Computed values

La3AgIn (space group Cmcm)
functional: r²SCAN
minimum lanthanum–silver bond distance d_min: 3.25 Å
minimum lanthanum–indium bond distance d_min: 3.32 Å

Na3TcCl7 (space group Cm)
functional: r2SCAN+rVV10
minimum technetium–chlorine bond distance d_min: 2.35 Å
minimum sodium–chlorine bond distance d_min: 2.56 Å

wilhelmkleinite (ZnFe2(AsO4)2(OH)2)
functional: r2SCAN+U
minimum hydrogen–oxygen bond distance d_min: 0.98 Å
minimum arsenic–oxygen bond distance d_min: 1.67 Å
minimum iron–oxygen bond distance d_min: 1.91 Å
minimum zinc–oxygen bond distance d_min: 2.02 Å

half-Heusler YAuSn (space group F-43m)
functional: r²SCAN
minimum gold–tin bond distance d_min: 2.90 Å
minimum yttrium–gold bond distance d_min: 2.90 Å

NaTi2Cl6 (space group C2/m)
functional: r2SCAN+U
minimum titanium–chlorine bond distance d_min: 2.46 Å
minimum sodium–chlorine bond distance d_min: 2.79 Å

K2CrSnBr6 (space group P21/c)
functional: r2SCAN+U+rVV10
minimum chromium–bromine bond distance d_min: 2.55 Å
minimum tin–bromine bond distance d_min: 2.92 Å
minimum potassium–bromine bond distance d_min: 3.26 Å

Ca8Ga2Sn (space group C2/m)
functional: r²SCAN
minimum calcium–gallium bond distance d_min: 3.05 Å
minimum calcium–tin bond distance d_min: 3.27 Å

PdGa4Al (space group I4/mcm)
functional: r²SCAN
minimum palladium–aluminum bond distance d_min: 2.48 Å
Ga–Ga nearest-neighbor distance: 2.63 Å